| crystal | theory | highest phonon frequency as q → 0 including the nonanalytic term [cm⁻¹] | longitudinal optical phonon frequency at the Γ point [cm⁻¹] | lab value |
|---|---|---|---|---|
| rock salt lithium fluoride | r2SCAN0 | 678 | 678 | zone-centre LO phonon = 665 cm⁻¹ (infrared optical spectra) |